Computed values

Compound  System  Theory  Remark  r_min(Al–O), charge state q = +3 [Å]  r_min(Al–O), charge state q = +2 [Å]
alpha-niobium dioxide  aluminum interstitial  DD-RSH-CAM  this charge state isn't settled  1.77  1.77